r2SCAN run on HfSiO4 (I41/amd) finished: CBM effective mass = 2.40 m_e
r2SCAN run on Zr6CoSe2 (P-62m) finished: unscreened Drude plasma energy = 3.16 eV, minimum unscreened plasma energy over polarizations = 1.76 eV, lowest plasmon excitation energy = 11.69 eV, −ε′/ε″ (633 nm) = 0.06, solar absorptivity of the opaque material = 41 %, visible transmittance T_vis at a film thickness of 10 nm = 22 %
r2SCAN run on Cr3MnNi12 (P4/mmm) finished: DOS at EF = 1.04 per eV per atom
r2SCAN run on Rh4PdGa3 (P4/mmm) finished: plasma frequency ωp = 3.80 eV, r.m.s. Fermi speed = 3.51 ×10⁵ m/s, interconnect figure of merit ρλ = 14.5 ×10⁻¹⁶ Ω m², ωp,min = 3.63 eV, max. plasma freq. = 3.88 eV, ρλ product along the best axis = 13.6 ×10⁻¹⁶ Ω m²
r2SCAN run on Ca3Ir4Al7 (C2/m) finished: hyperbolic window width = 0.00 eV, average interband dielectric loss factor ε″ over the 800–2500 nm band = 43
r2SCAN run on HfMn2 (P63/mmc) finished: imaginary dielectric function ε2 (interband only) at 0.5 eV = 40, imaginary dielectric function ε2 (interband only) at 0.75 eV = 41, imaginary dielectric function ε2 (interband only) at 1 eV = 41, imaginary dielectric function ε2 (interband only) at 1.25 eV = 38, imaginary dielectric function ε2 (interband only) at 1.5 eV = 33, imaginary dielectric function ε2 (interband only) at 2 eV = 25
r2SCAN run on Y3Sc4Se8 (C2/m) finished: volume = 23.3 Å³/atom
r2SCAN+rVV10 run on Cs3NaNp2S6 (C2/m) finished: heat of formation = -1.75 eV atom⁻¹
r2SCAN+rVV10 run on Ag2PoSe3 (C2/c) finished: CIELAB lightness = 84, color coordinate a* = 0.00, b* (CIELAB color) = 1, CIE 1976 a,b chroma = 1
HSE06 run on CdC10N2H8I2 (Cmmm) finished: calculated band gap = 2.54 eV
r2SCAN run on Ti4NiBi2 (I4/mcm) finished: heat of formation = -0.34 eV atom⁻¹
r2SCAN shifted to the HSE06 gap run on FeSeS (P2/m) finished: refractive index at 589 nm for light polarized along b = 4.69, principal refractive index at 589 nm (axis inclined 33° to c) = 4.96, refractive index n at 31° from [100] (λ = 589 nm) = 6.28
r2SCAN run on SrScPt2In (I-4m2) finished: n(In 5p) per atom summed over filled states = 2.4, centre of gravity of the occupied In 5p states with respect to the Fermi energy = -2.99 eV
r2SCAN run on Mg4RhPt2Au (R-3m) finished: hyperbolic window width = 0.00 eV, average interband dielectric loss factor ε″ over the 800–2500 nm band = 22
r2SCAN+rVV10 run on CuAuIn2Te4 (I-4) finished: second-order elastic constant C16 = 0.1 GPa
r2SCAN run on beta-Ag2MoO4 finished: second-order elastic constant C11 = 96.8 GPa, second-order elastic constant C12 = 78.4 GPa, second-order elastic constant C44 = 12.9 GPa
r2SCAN run on MgS (R3m) finished: n(S 3p) per atom summed over filled states = 5.5, occupied S 3p band centre relative to the VBM = -1.27 eV
r2SCAN shifted to the HSE06 gap run on TlZr2TaO8 (Cmmm) finished: long-wavelength refractive index = 2.16, high-frequency relative permittivity = 4.65, index of refraction at 589 nm = 2.22, optical anisotropy Δn in the long-wavelength limit = 0.116, refractive-index anisotropy at 589 nm = 0.128, Abbe no. = 25
r2SCAN run on Nb2Fe3Pt (P63/mmc) finished: imaginary dielectric function ε2 (interband only) at 3 eV = 19, imaginary dielectric function ε2 (interband only) at 5 eV = 9.5
r2SCAN run on antiperovskite Sc3SnC finished: Re εr at 633 nm wavelength = 10, ε2 at 633 nm = 18
r2SCAN+rVV10 run on PdV2Se6 (C2/m) finished: N_4d(EF) of Pd in states/(eV·Pd atom) = 0.15, N_3d(EF) of V in states/(eV·V atom) = 0.57, N_4p(EF) of Se in states/(eV·Se atom) = 0.13
r2SCAN+U+rVV10 run on Cs6VCl8 (Fm-3m) finished: mean Cs Bader volume = 38.6 Å^3, mean V Bader volume = 12.3 Å^3, mean Cl Bader volume = 35.4 Å^3
r2SCAN run on lacunar spinel AlMo4S8 (F-43m) finished: VB effective density of states at 300 K = 2.9e+20 cm⁻³, spacing between the uppermost valence band and the next one of like spin = 0.03 eV, energy separation between the spin-up and spin-down valence-band maxima = 0.09 eV
r2SCAN+U run on UMoO4 (Cmmm) finished: Js = 0.57 T
r2SCAN+rVV10 run on CsNaTiBr6 (P312) finished: in-plane electron effective mass m*ab = 6.0 m_e, electron effective mass along [001] = 35 m_e
r2SCAN+rVV10 run on Na2CdGeSe4 (C2) finished: effective hole mass along a direction 17° from the a axis = 1.1 m_e, hole effective mass along the b axis = 1.6 m_e, effective mass of holes at 17° to the ab-plane normal = 2.1 m_e
r2SCAN+rVV10 run on ordered Ba0.75Ca0.25I2 (Cm) finished: mean net atomic charge of Ba from Bader analysis = 1.52 e, mean net atomic charge of Ca from Bader analysis = 1.54 e, mean net atomic charge of I from Bader analysis = -0.76 e
r2SCAN+SOC run on K2Li4SbAs (Pmm2) finished: valence-band spin-splitting energy = 0.00 meV, CB spin splitting = 0.00 meV, conduction-band spin-splitting constant α = 0.05 eV Å
r2SCAN run on TiIrPdGa (I-4m2) finished: imaginary dielectric function ε2 (interband only) at 3 eV = 22, imaginary dielectric function ε2 (interband only) at 5 eV = 11
r2SCAN run on Ti8C4N (R-3m) finished: mean net atomic charge of Ti from Bader analysis = 1.29 e, mean net atomic charge of C from Bader analysis = -2.11 e, mean net atomic charge of N from Bader analysis = -1.90 e
r2SCAN run on Y4Rh3Au (P4/mmm) finished: second-order elastic constant C11 = 154 GPa, second-order elastic constant C12 = 94.2 GPa, second-order elastic constant C13 = 80.2 GPa, second-order elastic constant C33 = 168 GPa, second-order elastic constant C44 = 35.1 GPa, second-order elastic constant C66 = 33.4 GPa
r2SCAN+rVV10 run on CaBiO2(NO3) (Imm2) finished: n(Bi 6s) per atom summed over filled states = 1.7, occupied Bi 6s band centre relative to the VBM = -7.84 eV, n(Bi 6p) per atom summed over filled states = 1.4, occupied Bi 6p band centre relative to the VBM = -2.84 eV, n(N 2p) per atom summed over filled states = 1.8, occupied N 2p band centre relative to the VBM = -8.47 eV